{"compound": "Xe (xenon)", "space_group": "#229", "method": "r2SCAN+D3(BJ)", "onset of strong absorption (10 per μm) [eV]": 7.654, "reflectance at 589 nm [%]": 4.536, "refractive index at 589 nm": 1.541, "extinction coefficient at 589 nm": 0.000, "refractive index at 193 nm": 1.787, "extinction coefficient at 193 nm": 0.000, "experiment": "Xe (solid, Fm-3m): refractive index 1.49 (at 488 nm, 60 K)"}
{"compound": "C10H8Br2Cl2N2Pd", "space_group": "#2", "system": "under 0.5 GPa", "method": "r2SCAN+D3(BJ)-ATM", "remark": "doubtful", "electron effective mass [electron masses]": 7.29}